Computed values

- CoNi2Se4 in C2/m: r²SCAN ΔEf -0.29 eV per atom